Zn_Si substitutional defect at the (011) twin boundary of MnP-type NiSi, 1.51 solute atoms per nm²
functional: r²SCAN
remark: the solute's site lies off the boundary plane
d_min(Zn-Ni): 2.38 angstrom
d_min(Zn-Si): 2.61 angstrom
Bader partial charge on the Zn solute: 0.32 e
Δδ_n (normal expansion, relative to clean GB): 0.00 angstrom